a Si dangling bond (backed by two N and one O) near the interface of Si4O5N2 on Si(001), 1.9 Å into the amorphous Si4O5N2 from interface 1, total charge 0, reaction: Si-Cl + H2O → Si-OH + HCl by r2SCAN+rVV10 (remark: one path at one site in one model; more than one step, with one saddle converged; not checked against measurements) -> transition state (TS) energy with the non-interacting neutral passivated defect and H2O gas molecule as the reference 1.15 eV
threefold-coordinated Si atom with one dangling bond and three Si neighbours, near the interface between HfO2 and Si(001), 0.6 Å into the Si from interface 1, the upper (001) face of Si against HfO2, total charge 0, reaction: Si-F + H2O → Si-OH + HF by HISS (remark: one path at one site in one model; the bonds that change differ from those named; an end point may not be fully relaxed; more than one step, with one saddle converged; not checked against measurements) -> transition state (TS) energy with the non-interacting neutral passivated defect and H2O gas molecule as the reference 0.92 eV
Ga dangling bond back-bonded to three N atoms near the interface of SiO2 on the polar faces of GaN, 0.7 Å into the GaN from interface 1, the Ga face, (0001), of GaN against SiO2, total charge 0, reaction: among the atoms of Ga-F + H2O, a step that breaks Ga-O, Ga-F and O-H and forms Ga-O, Ga-O and F-H by HSE (remark: one path at one site in one model; a more direct path may be much lower; an end point may not be fully relaxed; may include a change elsewhere in the stack; not checked against measurements) -> transition state (TS) energy with the non-interacting neutral passivated defect and H2O gas molecule as the reference 0.15 eV